Relaxed structures from a DFT study of these cases:
- an As dangling bond (backed by two Ga and one Al) with added SH near the interface of Al2O3 on As-terminated GaAs(001)
- an As dangling bond (backed by two Ga and one Al) near the interface of Al2O3 on As-terminated GaAs(001)

They can include metastable forms and reference structures, such as a clean host or a free molecule. Learned potentials proposed many of the starting structures, and made any amorphous part.

A periodic cell (Al56As56Ga48H4O78S), relaxed in r2SCAN:
243
Lattice="11.3358 0 0 0 11.3358 0 -0.0883 -0.3394 31.3893" pbc="T T T"
As 9.603 3.472 0.025
As 3.607 3.65 0.345
As 7.551 7.357 0.292
As 0.888 0.425 0.374
As 1.993 7.43 0.613
As 10.373 10.027 0.585
As 4.863 10.196 0.747
As 6.599 0.657 0.902
Ga 8.622 5.337 1.395
Ga 11.207 2.606 1.603
Ga 5.415 2.764 1.756
Ga 2.89 5.472 1.83
Ga 5.964 8.272 1.906
Ga 2.79 11.111 1.901
Ga 0.236 8.273 2.086
Ga 8.637 11.032 2.077
As 7.118 4.062 3.024
As 1.367 3.993 3.126
As 9.94 6.761 3.105
As 4.395 6.867 3.211
As 4.176 1.26 3.292
As 9.995 1.262 3.302
As 7.215 9.64 3.461
As 1.537 9.735 3.471
Ga 8.466 2.663 4.587
Ga -0.009 5.38 4.591
Ga 5.774 5.418 4.598
Ga 2.768 2.672 4.669
Ga 8.638 8.146 4.711
Ga 2.954 8.197 4.719
Ga 5.664 11.135 4.679
Ga 0.037 11.165 4.761
As 7.108 1.211 6.046
As 4.287 4.043 6.026
As 1.45 6.774 6.032
As 1.45 1.226 6.146
As 9.907 4.014 6.058
As 7.146 6.793 6.097
As 9.99 9.649 6.094
As 4.304 9.678 6.106
Ga -0.018 2.602 7.508
Ga 5.672 2.606 7.457
Ga 2.865 5.406 7.488
Ga 8.53 5.391 7.525
Ga 0.07 8.214 7.472
Ga 5.724 8.245 7.49
Ga 2.864 11.088 7.517
Ga 8.521 11.079 7.46
As 9.923 1.148 8.903
As 4.293 1.178 8.898
As 1.432 3.991 8.906
As 7.089 3.978 8.908
As 4.278 6.837 8.893
As 9.963 6.823 8.892
As 1.449 9.631 8.898
As 7.124 9.663 8.901
Ga 2.847 2.563 10.317
Ga 8.494 2.553 10.324
Ga 0.006 5.392 10.319
Ga 5.686 5.416 10.309
Ga 2.854 8.228 10.332
Ga 8.532 8.221 10.307
Ga -0.002 11.022 10.297
Ga 5.708 11.093 10.312
As 1.426 1.097 11.681
As 4.268 4.009 11.712
As 9.877 4.007 11.723
As 1.429 6.779 11.732
As 7.122 6.801 11.736
As 9.91 9.623 11.743
As 4.277 9.676 11.701
As 7.124 1.132 11.769
Ga 11.278 2.497 13.018
Ga 5.713 2.621 13.114
Ga 11.289 8.14 13.122
Ga 5.711 8.27 13.082
Ga 2.857 11.062 13.145
Ga 2.832 5.367 13.173
Ga 8.473 5.381 13.248
Ga 8.52 11.026 13.22
As 1.384 3.815 14.435
As 9.978 1.132 14.545
As 4.28 1.24 14.488
As 4.319 6.862 14.502
As 1.406 9.544 14.46
As 7.059 9.586 14.619
As 7.059 3.937 14.687
As 9.929 6.776 14.671
Ga 5.677 -0.161 15.901
Ga 11.242 5.072 15.901
Ga 2.849 8.219 15.912
Ga 0.132 11.012 15.907
Ga 2.813 2.535 15.998
Ga 5.505 5.351 16.023
Ga 8.548 2.461 16.078
Ga 8.552 8.262 16.126
As 1.929 6.108 16.996
As 3.721 10.228 17.145
As 9.598 10.178 17.148
As 1.87 0.639 17.398
As 3.711 4.391 17.438
As 7.047 1.056 17.54
As 10.152 3.607 17.487
As 7.065 6.704 17.501
H 5.948 2.142 17.706
H 1.441 6.348 18.408
Al 8.692 5.19 18.574
Al 10.021 9.802 19.409
Al 4.227 10.218 19.496
O 9.719 6.08 19.691
Al 6.376 7.357 19.723
O 10.881 8.29 19.954
O 5.042 8.687 20.016
O 5.301 0.244 20.081
O 8.167 4.291 20.122
O 8.383 10.079 20.104
O 2.216 7.449 20.235
O 2.555 10.267 20.159
Al 7.253 0.078 20.282
O 2.707 1.949 20.257
Al 1.46 0.529 20.392
O 5.453 3.2 20.392
O 5.111 6.212 20.445
Al 1.175 9.029 20.389
O 0.045 10.61 20.409
O 8.244 1.551 20.544
Al 4.423 1.746 20.558
O 0.239 1.918 20.587
O 0.33 4.586 20.609
Al 3.922 7.504 20.71
Al 7.223 3.016 20.775
O 2.815 4.642 20.796
Al 1.519 5.868 20.778
O 7.72 7.696 20.802
Al 1.509 3.224 20.928
Al 9.863 4.714 20.912
Al 9.573 7.38 20.92
Al 4.568 4.647 21.106
Al 9.968 1.609 21.266
Al 7.844 9.187 21.866
O 9.673 3.218 22.045
O 9.584 8.86 22.143
O 7.181 10.873 22.104
O 9.708 6.007 22.165
O 1.051 9.008 22.166
O 1.745 0.571 22.267
O 4.374 1.642 22.327
O 3.741 7.656 22.446
Al 10.918 10.075 22.374
O 10.124 0.355 22.485
O 1.283 6.321 22.497
O 6.977 2.832 22.552
O 4.819 4.459 22.824
O 1.446 3.394 22.879
O 4.11 10.189 22.932
Al 3.376 0.339 23.003
Al 2.044 7.853 23.02
O 6.644 8.484 23.168
Al 4.902 8.759 23.276
Al 5.415 2.565 23.417
Al 8.535 2.997 23.379
Al 1.315 1.747 23.557
Al 7.474 0.175 23.738
Al 1.261 5.011 23.693
Al 9.478 5.878 23.887
O 8.605 1.494 24.214
O 11.173 10.266 24.18
O 8.415 4.452 24.302
O 5.979 0.885 24.359
O 8.701 7.346 24.434
Al 10.013 0.347 24.509
O 2.717 1.079 24.48
O 8.617 10.359 24.54
O -0.065 1.73 24.596
Al 4.555 5.005 24.554
O 11.042 5.311 24.631
O 2.732 5.565 24.552
O 2.026 8.409 24.682
Al 6.704 7.615 24.815
O 4.927 3.273 24.928
O 4.891 8.193 24.948
O 6.22 5.883 24.98
Al 9.079 8.836 25.323
Al 0.743 9.454 25.393
Al 7.414 4.807 25.769
Al 3.449 8.948 25.832
O 4.222 10.543 25.95
Al 5.586 0.315 25.995
Al 2.827 0.484 26.163
Al 2.708 5.999 26.346
O 7.542 8.47 26.262
O 10.686 8.688 26.284
Al -0.064 1.902 26.375
O 1.883 10.286 26.382
O 10.261 0.426 26.478
O 4.105 4.984 26.465
Al 10.763 5.067 26.472
O 8.879 5.545 26.515
Al 4.685 3.335 26.707
O 4.425 1.469 26.824
O 1.671 1.798 26.792
O 6.96 0.007 26.935
O 10.541 3.387 26.908
O 6.502 3.775 26.944
O 1.118 5.541 26.891
O 3.138 7.627 26.994
Al 7.68 8.365 27.99
Al 11.077 8.621 28.101
Al 10.281 0.221 28.252
Al 8.751 5.592 28.279
O 3.739 3.104 28.43
O 10.486 5.48 28.421
Al 1.685 2.289 28.526
O 7.378 6.695 28.478
O 9.373 8.551 28.634
Al 6.913 0.07 28.654
Al 4.418 1.346 28.727
O 11.146 1.689 28.67
Al 6.771 3.52 28.716
O 0.994 7.549 28.662
O 0.168 10.276 28.658
O 8.452 3.963 28.83
Al 0.984 5.653 28.798
Al 2.904 7.645 28.812
Al 10.471 3.444 28.944
O 5.109 -0.288 28.993
O 6.206 1.88 28.983
O 0.985 3.814 29.022
O 8.772 -0.064 29.128
O 2.633 0.851 29.066
O 2.832 5.822 29.083
O 7.068 9.482 29.232
O 4.797 7.735 29.323
O 2.914 9.4 29.339
O 5.644 4.823 29.394
Al 3.879 4.456 29.627
Al 1.721 10.699 29.551
Al 4.712 9.501 29.745
Al 6.081 6.536 29.751
Al 8.762 9.648 30.004
H 6.88 0.47 30.832
H 10.657 6.704 30.932
S 0.274 5.761 31.118

A periodic cell (Al56As56Ga48H4O78S), relaxed in r2SCAN:
243
Lattice="11.3358 0 0 0 11.3358 0 -0.0883 -0.3394 31.3893" pbc="T T T"
As 9.639 3.495 0.039
H 0.188 5.155 0.162
As 3.607 3.624 0.334
As 7.537 7.367 0.297
As 0.881 0.418 0.38
As 10.367 10.025 0.592
As 1.995 7.4 0.654
As 4.852 10.194 0.751
As 6.587 0.645 0.911
Ga 8.622 5.359 1.395
Ga 11.205 2.57 1.621
Ga 5.412 2.756 1.762
Ga 2.878 5.425 1.824
Ga 5.941 8.26 1.908
Ga 2.781 11.108 1.913
Ga 0.225 8.278 2.085
Ga 8.627 11.016 2.081
As 7.113 4.066 3.021
As 1.355 3.971 3.14
As 9.935 6.764 3.112
As 4.365 6.855 3.207
As 4.17 1.256 3.301
As 9.974 1.251 3.315
As 7.198 9.628 3.464
As 1.522 9.737 3.484
Ga 8.453 2.666 4.592
Ga 5.759 5.415 4.595
Ga 11.317 5.376 4.595
Ga 2.763 2.661 4.685
Ga 8.626 8.141 4.717
Ga 2.937 8.193 4.723
Ga 5.656 11.128 4.684
Ga 0.026 11.163 4.774
As 7.099 1.208 6.05
As 4.279 4.039 6.032
As 1.438 6.768 6.038
As 9.898 4.01 6.062
As 7.132 6.787 6.098
As 9.978 9.643 6.101
As 4.294 9.671 6.109
As 1.439 1.221 6.158
Ga 5.663 2.6 7.462
Ga 11.308 2.6 7.516
Ga 2.855 5.402 7.493
Ga 8.518 5.386 7.527
Ga 0.058 8.208 7.477
Ga 5.713 8.24 7.493
Ga 2.854 11.08 7.523
Ga 8.51 11.075 7.465
As 9.913 1.144 8.908
As 4.283 1.172 8.901
As 1.423 3.988 8.912
As 7.08 3.972 8.912
As 4.269 6.833 8.898
As 9.95 6.818 8.896
As 1.439 9.624 8.902
As 7.114 9.658 8.904
Ga 8.485 2.548 10.328
Ga 2.838 2.558 10.321
Ga -0.005 5.389 10.323
Ga 5.677 5.411 10.312
Ga 2.845 8.223 10.336
Ga 8.522 8.217 10.311
Ga -0.011 11.017 10.301
Ga 5.698 11.088 10.315
As 1.417 1.092 11.684
As 4.26 4.004 11.715
As 9.868 4.002 11.727
As 1.42 6.774 11.736
As 7.113 6.796 11.739
As 9.901 9.617 11.746
As 4.268 9.671 11.705
As 7.115 1.127 11.772
Ga 11.27 2.492 13.021
Ga 5.704 2.616 13.116
Ga 11.281 8.136 13.125
Ga 5.702 8.265 13.084
Ga 2.849 11.057 13.148
Ga 2.824 5.362 13.175
Ga 8.512 11.021 13.222
Ga 8.465 5.377 13.251
As 1.377 3.809 14.437
As 9.971 1.127 14.546
As 4.272 1.236 14.49
As 4.311 6.856 14.504
As 1.398 9.539 14.462
As 7.052 9.581 14.62
As 7.051 3.932 14.689
As 9.922 6.771 14.672
Ga 5.67 -0.166 15.901
Ga 11.235 5.067 15.902
Ga 2.841 8.214 15.915
Ga 0.124 11.008 15.909
Ga 2.806 2.53 16.001
Ga 5.497 5.346 16.025
Ga 8.541 2.456 16.079
Ga 8.546 8.257 16.127
As 1.921 6.102 16.999
As 3.714 10.223 17.145
As 9.591 10.174 17.148
As 1.863 0.634 17.401
As 3.704 4.386 17.44
As 7.041 1.051 17.539
As 10.147 3.6 17.488
As 7.06 6.699 17.5
H 5.941 2.135 17.708
H 1.43 6.339 18.41
Al 8.689 5.185 18.573
Al 10.02 9.798 19.408
Al 4.226 10.214 19.495
O 9.719 6.075 19.688
Al 6.375 7.352 19.721
O 10.88 8.285 19.951
O 5.041 8.682 20.014
O 5.299 0.239 20.079
O 8.164 4.289 20.122
O 8.381 10.075 20.102
O 2.215 7.445 20.233
O 2.554 10.263 20.159
Al 7.251 0.074 20.279
O 2.707 1.945 20.256
Al 1.459 0.525 20.39
O 5.452 3.194 20.388
O 5.11 6.207 20.442
Al 1.173 9.026 20.387
O 0.044 10.607 20.407
O 8.245 1.547 20.538
Al 4.422 1.741 20.556
O 0.238 1.914 20.585
O 0.329 4.582 20.607
Al 3.921 7.499 20.706
Al 7.222 3.011 20.772
O 2.814 4.638 20.795
Al 1.518 5.865 20.775
O 7.721 7.692 20.798
Al 1.508 3.22 20.927
Al 9.862 4.71 20.91
Al 9.572 7.376 20.917
Al 4.568 4.641 21.102
Al 9.968 1.605 21.263
Al 7.844 9.184 21.861
O 9.673 3.213 22.042
O 9.584 8.856 22.139
O 7.18 10.87 22.102
O 9.707 6.004 22.163
O 1.05 9.005 22.163
O 1.744 0.568 22.266
O 4.374 1.637 22.326
O 3.741 7.653 22.442
Al 10.918 10.071 22.372
O 10.122 0.351 22.482
O 6.977 2.824 22.548
O 1.282 6.318 22.494
O 4.82 4.451 22.819
O 1.445 3.391 22.877
O 4.107 10.186 22.933
Al 3.374 0.336 23.003
Al 2.044 7.85 23.016
O 6.644 8.481 23.161
Al 4.904 8.757 23.27
Al 5.417 2.559 23.414
Al 8.534 2.992 23.376
Al 1.314 1.744 23.556
Al 7.474 0.171 23.735
Al 1.262 5.009 23.69
Al 9.475 5.875 23.885
O 8.605 1.49 24.213
O 11.172 10.262 24.177
O 8.411 4.449 24.295
O 5.979 0.881 24.359
O 8.699 7.345 24.431
Al 10.012 0.342 24.508
O 2.717 1.079 24.48
Al 4.558 5 24.547
O 2.737 5.563 24.543
O 8.616 10.356 24.538
O -0.064 1.723 24.595
O 11.041 5.31 24.627
O 2.027 8.407 24.678
Al 6.705 7.613 24.81
O 4.934 3.269 24.926
O 4.894 8.195 24.942
O 6.218 5.881 24.972
Al 9.079 8.833 25.322
Al 0.743 9.451 25.391
Al 7.409 4.803 25.762
Al 3.452 8.949 25.824
Al 5.587 0.314 25.996
O 4.223 10.544 25.952
Al 2.827 0.484 26.163
Al 2.715 5.997 26.336
O 7.54 8.468 26.259
O 10.685 8.686 26.281
Al -0.063 1.894 26.375
O 1.882 10.285 26.379
O 10.26 0.419 26.48
O 4.11 4.98 26.458
Al 10.764 5.063 26.466
O 8.868 5.542 26.505
Al 4.688 3.333 26.705
O 4.426 1.469 26.827
O 1.671 1.798 26.795
O 6.96 0.008 26.939
O 10.539 3.38 26.899
O 6.504 3.773 26.945
O 1.131 5.525 26.879
O 3.149 7.624 26.983
Al 7.677 8.365 27.988
Al 11.075 8.621 28.098
Al 10.277 0.218 28.255
Al 8.755 5.597 28.272
O 3.73 3.106 28.429
O 10.491 5.477 28.375
Al 1.688 2.297 28.529
O 7.38 6.695 28.481
O 1.006 7.555 28.635
O 9.37 8.554 28.628
Al 6.912 0.068 28.659
Al 4.417 1.348 28.731
O 11.141 1.691 28.668
Al 6.775 3.522 28.716
O 0.166 10.275 28.66
O 8.461 3.964 28.832
Al 0.99 5.652 28.782
Al 2.912 7.646 28.797
Al 10.465 3.443 28.921
O 5.108 -0.286 28.998
O 6.205 1.884 28.987
O 0.975 3.819 29.034
O 8.771 -0.066 29.136
O 2.63 0.853 29.069
O 2.837 5.825 29.076
O 7.064 9.481 29.232
O 4.798 7.737 29.318
O 2.913 9.398 29.342
O 5.645 4.822 29.395
Al 3.878 4.459 29.627
Al 1.72 10.699 29.552
Al 4.711 9.501 29.747
Al 6.08 6.538 29.751
Al 8.76 9.638 30.007
H 6.862 0.465 30.84
S 0.169 6.052 30.99

A periodic cell (Al56As56Ga48H4O78S), relaxed in HSE06:
243
Lattice="11.3358 0 0 0 11.3358 0 -0.0883 -0.3394 31.3893" pbc="T T T"
As 9.638 3.504 0.021
H 0.274 5.134 0.164
As 3.599 3.627 0.326
As 7.563 7.409 0.279
As 0.878 0.421 0.373
As 2.002 7.408 0.627
As 10.376 10.042 0.582
As 4.863 10.21 0.746
As 6.584 0.649 0.903
Ga 8.642 5.385 1.368
Ga 11.214 2.592 1.606
Ga 5.418 2.772 1.75
Ga 2.89 5.44 1.812
Ga 5.955 8.272 1.895
Ga 2.786 11.117 1.9
Ga 0.232 8.285 2.062
Ga 8.633 11.03 2.07
As 7.126 4.085 2.997
As 1.365 3.985 3.127
As 9.942 6.775 3.099
As 4.377 6.868 3.194
As 4.177 1.267 3.285
As 9.984 1.266 3.299
As 7.204 9.643 3.454
As 1.527 9.743 3.467
Ga 8.458 2.681 4.575
Ga -0.012 5.387 4.586
Ga 5.771 5.423 4.581
Ga 2.771 2.671 4.674
Ga 2.946 8.203 4.711
Ga 8.633 8.153 4.706
Ga 5.66 11.141 4.673
Ga 0.032 11.174 4.759
As 7.106 1.221 6.038
As 4.287 4.051 6.022
As 1.446 6.78 6.029
As 1.445 1.231 6.148
As 9.903 4.02 6.052
As 7.139 6.798 6.089
As 4.299 9.683 6.101
As 9.984 9.656 6.091
Ga 5.67 2.612 7.455
Ga 11.312 2.61 7.509
Ga 2.862 5.413 7.486
Ga 8.524 5.397 7.522
Ga 0.066 8.22 7.47
Ga 5.72 8.251 7.487
Ga 2.86 11.09 7.517
Ga 8.515 11.088 7.457
As 4.29 1.183 8.897
As 9.919 1.155 8.905
As 1.429 3.998 8.907
As 7.086 3.983 8.909
As 4.275 6.844 8.894
As 9.959 6.829 8.891
As 1.445 9.636 8.9
As 7.12 9.67 8.9
Ga 2.845 2.568 10.319
Ga 8.491 2.558 10.329
Ga 0.002 5.399 10.322
Ga 5.683 5.422 10.311
Ga 2.85 8.233 10.336
Ga 8.529 8.228 10.308
Ga -0.005 11.028 10.301
Ga 5.704 11.099 10.314
As 1.423 1.103 11.686
As 4.266 4.013 11.718
As 9.874 4.015 11.73
As 1.427 6.784 11.739
As 7.123 6.805 11.738
As 9.905 9.629 11.749
As 4.272 9.683 11.707
As 7.121 1.135 11.776
Ga 11.274 2.502 13.025
Ga 5.71 2.625 13.121
Ga 11.284 8.145 13.127
Ga 5.713 8.277 13.081
Ga 2.832 5.371 13.181
Ga 8.518 11.03 13.231
Ga 2.853 11.069 13.155
Ga 8.47 5.386 13.258
As 1.382 3.82 14.445
As 4.277 1.245 14.5
As 4.325 6.866 14.502
As 1.401 9.55 14.468
As 9.978 1.136 14.558
As 7.057 9.588 14.629
As 7.06 3.937 14.698
As 9.925 6.783 14.682
Ga 5.675 -0.159 15.912
Ga 11.236 5.078 15.909
Ga 2.85 8.218 15.906
Ga 0.125 11.011 15.923
Ga 2.809 2.539 16.008
Ga 5.506 5.355 16.026
Ga 8.548 2.461 16.096
Ga 8.55 8.268 16.142
As 1.939 6.11 16.984
As 3.706 10.236 17.144
As 9.565 10.211 17.157
As 1.876 0.632 17.408
As 3.704 4.406 17.435
As 10.159 3.606 17.501
As 7.068 6.698 17.509
As 7.041 1.057 17.557
H 5.943 2.143 17.725
H 1.481 6.39 18.394
Al 8.694 5.185 18.582
Al 10.01 9.803 19.415
Al 4.214 10.213 19.496
O 9.717 6.075 19.702
Al 6.364 7.35 19.728
O 10.868 8.291 19.95
O 5.023 8.674 20.005
O 5.29 0.235 20.084
O 8.168 4.286 20.127
O 8.372 10.076 20.107
O 2.201 7.433 20.247
O 2.542 10.253 20.16
Al 7.249 0.078 20.28
O 2.704 1.941 20.268
Al 1.458 0.52 20.404
O 5.451 3.192 20.399
Al 1.16 9.022 20.395
O 0.039 10.604 20.418
O 8.246 1.546 20.547
O 5.099 6.206 20.453
Al 4.42 1.738 20.566
O 0.238 1.909 20.597
O 0.33 4.58 20.621
Al 3.909 7.497 20.71
Al 7.225 3.011 20.777
O 2.812 4.629 20.81
Al 1.519 5.854 20.802
O 7.71 7.696 20.801
Al 1.505 3.214 20.942
Al 9.86 4.713 20.918
Al 9.561 7.378 20.923
Al 4.565 4.637 21.113
Al 9.966 1.605 21.273
Al 7.839 9.189 21.859
O 9.668 3.213 22.045
O 9.575 8.856 22.136
O 7.179 10.871 22.102
O 9.702 6.005 22.17
O 1.037 8.997 22.168
O 1.749 0.567 22.274
O 4.374 1.638 22.334
O 3.737 7.662 22.444
Al 10.909 10.068 22.37
O 10.123 0.349 22.487
O 1.285 6.315 22.512
O 6.977 2.827 22.55
O 4.818 4.444 22.829
O 1.439 3.388 22.889
O 4.098 10.187 22.942
Al 3.377 0.34 23.012
Al 2.043 7.853 23.018
O 6.639 8.487 23.165
Al 4.9 8.762 23.276
Al 5.417 2.567 23.414
Al 8.531 2.993 23.377
Al 1.313 1.739 23.559
Al 7.475 0.174 23.733
Al 1.262 5.005 23.703
Al 9.473 5.872 23.892
O 8.607 1.49 24.208
O 11.162 10.253 24.177
O 8.408 4.448 24.297
O 5.981 0.879 24.357
O 8.702 7.346 24.433
Al 10.009 0.339 24.502
O 2.713 1.083 24.484
O 8.615 10.36 24.537
O -0.065 1.713 24.597
Al 4.56 4.996 24.557
O 11.038 5.301 24.632
O 2.737 5.553 24.551
O 2.024 8.407 24.677
Al 6.705 7.619 24.809
O 4.958 3.273 24.933
O 4.894 8.202 24.945
O 6.22 5.888 24.972
Al 9.082 8.837 25.316
Al 0.741 9.45 25.388
Al 7.407 4.809 25.761
Al 3.445 8.952 25.821
O 4.217 10.547 25.949
Al 5.58 0.316 25.991
Al 2.825 0.481 26.163
Al 2.717 5.995 26.342
O 7.548 8.47 26.254
O 10.686 8.69 26.28
Al -0.067 1.886 26.371
O 1.886 10.279 26.369
O 10.258 0.42 26.485
O 4.113 4.979 26.451
Al 10.766 5.052 26.468
O 8.875 5.532 26.501
Al 4.699 3.336 26.71
O 4.42 1.469 26.818
O 1.661 1.781 26.802
O 6.949 0.006 26.932
O 10.547 3.371 26.906
O 6.508 3.787 26.95
O 1.13 5.523 26.876
O 3.146 7.625 26.981
Al 7.688 8.367 27.981
Al 11.078 8.624 28.096
Al 10.275 0.214 28.257
Al 8.755 5.588 28.264
O 3.781 3.114 28.422
O 10.492 5.465 28.374
Al 1.647 2.267 28.535
O 7.391 6.698 28.473
Al 6.91 0.067 28.648
O 1.003 7.55 28.634
O 9.376 8.558 28.625
Al 4.424 1.356 28.719
O 11.136 1.686 28.68
Al 6.772 3.526 28.717
O 0.171 10.276 28.658
O 8.455 3.966 28.834
Al 0.996 5.645 28.771
Al 2.91 7.646 28.795
Al 10.468 3.451 28.924
O 5.108 -0.28 28.998
O 6.216 1.881 28.978
O 0.983 3.811 29.026
O 8.767 -0.071 29.13
O 2.633 0.86 29.071
O 2.841 5.823 29.062
O 7.066 9.48 29.217
O 4.798 7.742 29.318
O 2.914 9.399 29.339
O 5.657 4.835 29.409
Al 3.889 4.462 29.619
Al 1.725 10.701 29.55
Al 6.091 6.552 29.747
Al 4.711 9.505 29.74
Al 8.755 9.635 30.003
H 6.857 0.475 30.834
S 0.19 6.022 30.989
